First-principles data

compound	case	theory	remark	result
amorphous Ga2O3	O atom (bonded to 3 Ga; 3.60 Å from the defect) at interstitial H (charge -1; as a hydroxyl; nearest metals Ga at 2.4 Å, Ga at 2.6 Å, Ga at 3.0 Å, Ga at 3.4 Å and Ga at 3.4 Å)	HSE06 on r2SCAN geometries	such values missed their lab check; a learned potential made the glass; metals trap two of the electrons; includes a lasting rearrangement of the glass	¹⁷O C_Q 6.51 MHz
amorphous GaZnO_x (Ga/Zn = 2/1)	O atom (bonded to 2 Ga and 1 Zn; 2.94 Å from the defect) at interstitial H (charge -1; as a hydroxyl; nearest metals Ga at 2.4 Å, Zn at 2.5 Å, Ga at 2.7 Å, Zn at 2.8 Å and Ga at 2.9 Å)	r2SCAN	such values missed their lab check; a learned potential made the glass; metals trap two of the electrons; includes a lasting rearrangement of the glass	¹⁷O C_Q 4.83 MHz; ηQ 0.75